Computed values

| Formula | Space group | Method | Result |
|---|---|---|---|
| monoclinic Rb<sub>4</sub>K<sub>2</sub>Fe<sub>2</sub>O<sub>5</sub> | C2/m | r²SCAN+U | ⟨V<sub>Bader</sub>⟩(Rb) 27.1 Å3; ⟨V<sub>Bader</sub>⟩(K) 20.0 Å3; ⟨V<sub>Bader</sub>⟩(Fe) 17.8 Å3; ⟨V<sub>Bader</sub>⟩(O) 18.9 Å3 |
| FrTiSe2 | C2/c | r²SCAN+rVV10 | ⟨V<sub>Bader</sub>⟩(Fr) 44.7 Å3; ⟨V<sub>Bader</sub>⟩(Ti) 12.2 Å3; ⟨V<sub>Bader</sub>⟩(Se) 42.6 Å3 |
| tetragonal CaFe<sub>4</sub>B<sub>4</sub> | P4<sub>2</sub>/n | r²SCAN | ⟨V<sub>Bader</sub>⟩(Ca) 12.1 Å3; ⟨V<sub>Bader</sub>⟩(Fe) 10.7 Å3; ⟨V<sub>Bader</sub>⟩(B) 10.1 Å3 |
| monoclinic (NH<sub>4</sub>)<sub>2</sub>Mn<sub>3</sub>(P<sub>2</sub>O<sub>7</sub>)<sub>2</sub>·2H<sub>2</sub>O | P2<sub>1</sub>/c | r²SCAN+U+rVV10 | ⟨V<sub>Bader</sub>⟩(N) 15.6 Å3; ⟨V<sub>Bader</sub>⟩(H) 2.3 Å3; ⟨V<sub>Bader</sub>⟩(Mn) 10.0 Å3; ⟨V<sub>Bader</sub>⟩(P) 2.9 Å3; ⟨V<sub>Bader</sub>⟩(O) 16.0 Å3 |